hybrid DFT (HSE06) predicts that an adatom of Zr on free-standing monolayer ZrNCl (β) (remark: a further charge may be stable) has a lowest-energy charge state for a mid-gap Fermi level of 2 e, a maximum stable defect charge q_max of 2 e and a minimum stable defect charge q_min of 0.00 e.

HSE06 ΔSCF on r2SCAN+rVV10 geometries predicts that a surface Hf atom (bonded to 4 O and 2 H; 0.8 Å below the adsorbate-free surface's top heavy atom) beside reacted SiHMe3 (split into C3H9Si (on Hf and O) and H (on Hf)) on bare monoclinic HfO2(001) (coverage 0.95 per nm²) (remark: its lab check passed, but had no case like this; the surface is metastable, as it has a lower form; other products may be lower; less sure for a transition metal in a compound) has a Hf 4f7/2 core-level shift with respect to the substrate line of -0.01 eV.

rev-vdW-DF2 gives NbBr5 adsorbed on Si-terminated NbSi2(10-12) precovered with 6.5 Br per nm² (simulation cell of 1.53 nm² in the surface plane) (remark: the surface itself rearranges) a longest Nb-Br bond length in the adsorbate of 2.50 angstrom.

ωB97M-V//r2SCAN+rVV10 predicts that the etch reaction SrF2(s) + CH3COOH(g) → SrF(CH3COO)(g) + HF(g) of bulk SrF2 crystal (Fm-3m) (remark: only r2SCAN+rVV10 has a lab check's verdict) has an overall reaction energy per removed atom of 4.23 eV.

rev-vdW-DF2 gives SiHCl3* dissociation into SiCl3* and H* on the Si-terminated (112) surface of tetragonal WSi2 with 8.0 preadsorbed Cl atoms per nm² (simulation cell of 1.24 nm² in the surface plane) (remark: the surface itself rearranges; counts from the reactant's rearranged layer; the top may be too high, as its layer is in a higher form than the reactant's; may include a further rebuilding of the surface) a Si–H distance in the transition state, breaking bond of 1.72 angstrom, an imaginary frequency of the transition state (magnitude, rigid slab) of 342 1/cm, a net Bader charge of the adsorbate at the transition state of -0.20 e and an E_ZPE(TS) − E_ZPE(IS) of -0.10 eV.

a mean-field microkinetic model on RPBE//rev-vdW-DF2 (worse than guessing on published processes) predicts that thermal ALD of Ni on Ni(111) from Ni(CH2CHCH2)2, then O3, then H2 (doses: 10 Pa for 2 s then 100 Pa for 10 s then 100 Pa for 10 s, with 5 s purges) (remark: this model missed its lab check; the model has no sink for the precursor's carbon, so any that stays limits growth; no growth of Ni; that may be false, as this functional puts deposition too far uphill) has a net Ni loading per cycle at T = 100 °C of 0.00 atoms/nm², a net Ni loading per cycle at T = 200 °C of 0.0061 atoms/nm², a net Ni loading per cycle at T = 300 °C of 0.019 atoms/nm² and a net Ni loading per cycle at T = 400 °C of 0.045 atoms/nm².

DFT (r2SCAN) predicts that a Zn atom (bonded to 3 O; to 4 O without the defect; 2.70 Å from the defect) at an O vacancy with one H 2.0 Å away (charge -1; as H on metal; the missing O was bonded to 2 Ga and 2 Zn; the metals nearest to the vacant site are Ga at 1.5 Å, Zn at 1.6 Å, Ga at 2.0 Å, Zn at 2.7 Å and Zn at 2.8 Å) in amorphous oxide of Ga and Zn in the atomic ratio 2:1 (remark: such values missed their lab check; a learned potential made the glass; metals trap two of the electrons) has a ⁶⁷Zn NQCC (C_Q) of 55.4 MHz and an asymmetry parameter η of the electric field gradient tensor of 0.23.

RPBE//rev-vdW-DF2 predicts that the elementary step AlF2* + * → AlF* + F* on Ni2Al3(10-11) with Al termination (remark: this method puts whole depositions too far uphill) has a reaction energy with each species adsorbed separately of -0.39 eV.

DFT (PBEsol) predicts that an ordered substitutional alloy with Zr occupying 1/16 of the Ru sites in Ru (P6_3/mmc) (P-6m2 Ru15Zr cell, zero net charge, [0001] tensile loading, transverse and shear stresses relaxed) (remark: not checked against measurements; earlier instabilities weren't tested; the pure host has one before its peak) has a theoretical tensile strength, taken at the first true-stress peak of 35.7 GPa, an ε_eng at peak tensile stress of 12.5 % and a relative change in ideal tensile strength (ITS) compared with the undoped material of -25.2 %.

binary-encounter-Bethe (BEB) theory on G0W0 levels//ωB97X-D3(BJ) gives gaseous Hf(NEt2) (name: (diethylamido)hafnium) (remark: not checked against measurements) a total electron-impact ionization cross section at 8 eV of 1.57 Å², a total electron-impact ionization cross section at 10 eV of 3.32 Å², a total electron-impact ionization cross section at 12 eV of 4.90 Å², a total electron-impact ionization cross section at 15 eV of 7.44 Å², a total electron-impact ionization cross section at 20 eV of 11.9 Å² and a total electron-impact ionization cross section at 30 eV of 17.5 Å².

HSE06 on r2SCAN geometries gives a Zn atom (neighbours O at 1.94, 1.95, 2.08 and 2.08 Å; nearest metal Zn at 3.09 Å; 2.57 Å from the defect) at interstitial H (charge +1; as a hydroxyl; nearest metals Zn at 2.5 Å, Zn at 2.6 Å, Ga at 3.3 Å, Zn at 3.4 Å and In at 3.4 Å) in amorphous InGaZnO4 of low density (5.24 g/cm³) (remark: such values missed their lab check; a learned potential made the glass; includes a lasting rearrangement of the glass) a ⁶⁷Zn NQCC (C_Q) of 24.4 MHz and an asymmetry parameter η of the electric field gradient tensor of 0.43.

DFT (r2SCAN) gives an O atom (bonded to 4 In at 2.07 to 2.26 Å) in amorphous oxide of In and Zn in the atomic ratio 5:1 (pristine structure from quench run 3) (remark: such values missed their lab check; a learned potential made the glass) a ¹⁷O quadrupole coupling constant (C_Q) of -1.79 MHz and an asymmetry parameter η of the electric field gradient tensor of 0.62.

rev-vdW-DF2 predicts that gaseous Os(C11H17)(C7H5F6) (C11H17 has SMILES CCc1c(C)c(C)[c-](C)c1C, C7H5F6 has SMILES C=C(C=C([CH2-])C(F)(F)F)C(F)(F)F) (from the crystal with space group P21, 2 formula units per primitive cell, hypothetical packing copied from the Ru analogue) has a dipole moment magnitude of 4.62 D and an average Os-C bond distance of 2.204 angstrom.

RPBE//rev-vdW-DF2 gives *COOH → *CO2 + *H on the Hf/N-terminated HfN(100) facet a barrier height from the adsorbed reactant to the transition state of 1.29 eV.

r2SCAN+rVV10 predicts that the band of the O-H stretch of hydrogen-bonded OH bonded to Si (one mode per cell) at the reacting site before the step B-O-H* + Hf(NMe2)4 → B-O-Hf(NMe2)3* + HNMe2 (earlier: BCl3 binds at O-H and loses Cl as HCl, then H2O replaces the grafted group's Cl with OH, releasing HCl (twice)) on α-cristobalite SiO2(101) with 4.9 single silanols per nm² (1.6 nm² cell) (remark: such values missed their lab check in r2SCAN+rVV10; rough for a hydrogen-bonded group) has an anharmonic frequency (Morse estimate) of 3369 1/cm.

DFT (PBEsol) predicts that a random distribution of Zn on the Al sublattice of Al3Sc (Pm-3m) (Al-site fraction 8%, overall site fraction 5.8/100) has a typical Zn–Zn nearest-neighbor distance of 3.26 angstrom, a typical separation of Zn from its nearest Sc neighbour of 2.88 angstrom, a typical separation of Zn from its nearest Al neighbour of 2.83 angstrom, a typical Sc–Sc nearest-neighbor distance of 4.05 angstrom, a typical separation of Sc from its nearest Al neighbour of 2.87 angstrom and a typical Al–Al nearest-neighbor distance of 2.86 angstrom.

r2SCAN+rVV10 predicts that wurtzite AlN co-doped with Ca (16.7% of cation sites) and Ti (16.7% of cation sites) (Al32Ca8Ti8N48 SQS (one configuration), (0001) film strained biaxially by +1%, homogeneous +P to -P or reverse switching through the layered hexagonal structure) has a V_TS per cation of 20.99 Å³, an axial ratio c/a at the transition state of 1.371 and a computed electronic band gap (at the transition state) of 0.73 eV.

DFT (PBEsol) gives He interstitial migration in InP (path: the lowest for long-range travel, charge 0) (remark: a rival form or path lies close; the same calculation in r2SCAN missed its lab check) a ΔP_min, lowest principal value of the transition-state elastic dipole tensor less the orientational average of the ground-state one (P > 0 for expansion) of -1.6 eV, a middle eigenvalue of ΔP = P_saddle − ⟨P_ground state⟩, with ⟨ ⟩ the average over orientations (positive for lattice expansion) of 2.3 eV and a largest principal value of the saddle-point elastic dipole tensor relative to the orientationally averaged ground-state dipole tensor (positive for lattice expansion) of 2.3 eV.

rev-vdW-DF2 predicts that an ordered monolayer of the thiol C4H10S (R-SH → RS* + ½ H2, R = butyl) on clean Ti(0001) (packing density 3.85 molecules/nm², 2 per supercell) (remark: r2SCAN+rVV10's magnetism here may be an artefact; without spin, though the layer may be magnetic) has a n(gauche) for the tail bonds of 0 per cell, an average number of bonds formed with the substrate of 4 per molecule and an average S–Ti bond length (molecule–surface) of 2.55 angstrom.

DD-RSH-CAM gives Li in an interstitial position in ordered Hf0.5Zr0.5O2 (P2_1) (chemically ordered alloy) (remark: the carriers may be the host's own; a lower state may be missing; this method missed its lab check on levels) a zero-phonon line (ZPL) for hole capture at q = 0 of 5.76 eV, a relaxation energy for hole capture in charge state 0 of 1.11 eV, an average phonon energy for hole capture in charge state 0 of 69 meV, a lower bound to the Huang-Rhys S factor for hole capture at a centre in charge state 0 of 16.3, a classical barrier height E_b for nonradiative h⁺ capture at q = 0 of 4.84 eV and an emission peak energy for radiative hole capture in charge state 0 of 4.64 eV.

DD-PBE0 on HSE06 geometries predicts that interstitial Ti in diamond cubic Si (Fd-3m) (charge 0, spin 1, about C3v symmetry, nucleus: Si with 4 Si at 2.33 to 2.44 Å and 1 Ti at 2.43 Å, 2.43 Å from the atom with the most spin) (remark: the ground state is unsure) has a Voronoi spin population of the atom of 0.032 electrons.

ωB97X-D3(BJ) gives the gas-phase oxidative addition Ru(Me-amd)2(CO) + Si2H6 → Ru(Me-amd)2(SiH3)2(CO) (Me-amd: N,N'-dimethylacetamidinate) (remark: a species has a lower, rearranged form; the bond is only partly broken in the product) a q_Hirshfeld(Ru) in the product of 0.36 e.

DFT (r2SCAN) predicts that vacancy-mediated Ru diffusion in AuAl2 (Fm-3m) (occupying the Al lattice site, associated with a missing Al atom) (remark: this method missed its lab check; an upper bound) has an extrinsic diffusion activation energy (fixed vacancy concentration) of 0.85 eV.

RPBE on rescaled r2SCAN geometries gives the V_N–S complex in Ti2N (P4_2/mnm) (S at a site neighboring 6 Ti) (remark: not checked against measurements; the lowest interstitial has a host atom off its site, which may take a high barrier to reach; in the undisturbed crystal it would dissolve less, bind to vacancies more strongly and perhaps move faster) a binding energy E_b between the vacancy and the S interstitial (zero-point vibrations omitted, positive if binding is favourable) of 1.88 eV and an E_b(S–vacancy) for interstitial S (positive = bound, incl. r²SCAN ZPE) of 1.88 eV.

DD-RSH-CAM gives P on O's site in MgO (Fm-3m) a r_min(P–O), charge state q = +7 of 1.52 angstrom and a magnitude of the P displacement from its lattice site for defect charge +7 of 1.58 angstrom.

harmonic transition-state theory on rev-vdW-DF2 predicts that the reaction Ni(tmeda)Cl2* + SiI3* → Ni(tmeda)Cl* + SiClI3* on Ni/Si-terminated NiSi(010) (axes b < a < c) (tmeda: tetramethylethylenediamine) (remark: this method missed its lab check on barriers; an adsorbate has partly split; the surface itself rearranges; a reactant or product has no intact minimum; further bonds break past the saddle) has a common logarithm of the rate constant of the forward reaction in s⁻¹ per site, at 200 °C and unit coverages of 5.1, a common logarithm of the rate constant of the forward reaction in s⁻¹ per site, at 300 °C and unit coverages of 6.4 and a common logarithm of the rate constant of the forward reaction in s⁻¹ per site, at 400 °C and unit coverages of 7.2.

rev-vdW-DF2 gives a 6-atom Fe cluster on bare GaN(10-10) (lowest form found, unreacted with the surface) (remark: the same calculation in r2SCAN+rVV10 missed its lab check; the intact adatom is only metastable; a larger cell may hold a lower, longer shape; the flat form isn't level) an energy per atom to break the cluster up completely into isolated adatoms on the surface of 1.06 eV and an energy required to detach a single atom from the cluster onto the bare surface as an isolated adatom of 1.12 eV.

PBEsol ΔSCF on r2SCAN+rVV10 geometries gives an N atom (bonded to 2 C and Si, and to Al of the surface) of intact adsorbed SiH3(NiPr2) on bare, unpassivated (10-10) AlN (adsorbed at a surface density of 1.08 × 10¹⁴ per cm²) (remark: not checked against measurements; at best metastable, as a reacted form is lower) a N 1s binding energy shift relative to N bonded to 2 C and Si in gas-phase SiH3(NiPr2) of 1.10 eV.

PBE0-D3(BJ) on r2SCAN+rVV10 geometries gives one H2 molecule in Y2O3 in non-crystalline form (lowest-energy site in one cell, centered 1.55 Å from the nearest atom of the pristine glass, shortest contact H–O 2.40 Å) (remark: not checked against measurements; a learned potential made the glass; bonds of the glass change; for the intact gas, which may also react with the glass) a binding energy of the dissolved species in the host (free gas as zero, negative if bound) of 0.30 eV.

r2SCAN+rVV10 predicts that the reaction HfBr4* → Hf vacancy + HfBr4(g) at a top Hf atom (originally bonded to 6 F) on amorphous HfOF2 (a-HfOF2) (lateral cell area of 1.39 nm²) (remark: not checked against measurements; a state may be metastable; one site of one small amorphous model) has an energy required for desorption of the etch product of 2.29 eV.

DFT (r2SCAN) gives Ga_Zr in a-Zr41Si11N48 (site average) (remark: not checked against measurements; a learned potential made the glass) an E_f of the substitutional defect relative to bulk Ga and bulk Zr of 3.18 eV.

rev-vdW-DF2 predicts that the reaction Mo((CH3)3CN)2(N(CH3)2)2* → Mo((CH3)3CN)(N(CH3)2)2* + (CH3)3CN* on Mo(321) precovered with 3.0 N(CH3)2 per nm² (simulation cell of 1.67 nm² in the surface plane) (remark: the saddle has no imaginary mode on a rigid slab) has a Mo–N distance in the transition state, breaking bond of 2.57 angstrom, a net Bader charge of the adsorbate at the transition state of -2.06 e and an E_ZPE(TS) − E_ZPE(IS) of 0.08 eV.